Simulation summary

DFT-r2SCAN predicts that orthorhombic Sc$_2$S$_3$ (scandium(III) sulfide) (Immm) (no spin) has a volume of 21.6 Å³/atom.
DFT-r2SCAN gives rhombohedral Fe$_{35}$Ga$_2$Al$_7$Si$_{26}$ (R-3) a volume of 10.4 Å³/atom.
DFT-r2SCAN gives ZrTaBC (Cmcm) a volume of 12.3 Å³/atom.
DFT-HSE06 predicts that orthorhombic KBaWN$_3$ (Cmce) has a volume of 20.1 Å³/atom.
DFT-r2SCAN predicts that GaTiO3F (P4/m) has a volume of 12.7 Å³/atom.
DFT-r2SCAN gives GaRh2O6 (P42/mnm) a volume of 10.2 Å³/atom.
DFT-r2SCAN gives BiNiF6 (P-1) a volume of 14.4 Å³/atom.
DFT-r2SCAN gives monoclinic LiSr$_2$Nb$_5$O$_{10}$ (P2$_1$) a volume of 12.8 Å³/atom.
DFT-r2SCAN gives monoclinic ordered LiSrSc$_{0.5}$Al$_{0.5}$N$_2$ (P2$_1$) a volume of 13.8 Å³/atom.
DFT-r2SCAN predicts that cubic Pr$_4$NiSb$_4$ (P-43m) has a volume of 30.2 Å³/atom.
DFT-r2SCAN predicts that K2Mg(O2)2 (I-42d) has a volume of 14.6 Å³/atom.
DFT-r2SCAN gives rhombohedral AgIrO$_2$ (R-3m) a volume of 13.3 Å³/atom.
DFT-r2SCAN predicts that triclinic Ta$_{11}$O$_2$ (P1) has a volume of 16.1 Å³/atom.
DFT-r2SCAN gives tetragonal Na$_3$AgAl$_4$O$_8$ (P-4) a volume of 12.3 Å³/atom.
DFT-r2SCAN gives Co4Ru2OsGa5 (P4/mmm) a volume of 12.4 Å³/atom.
DFT-r2SCAN predicts that monoclinic TiO(OH)$_2$ (metatitanic acid) (P2$_1$/c) has a volume of 9.8 Å³/atom.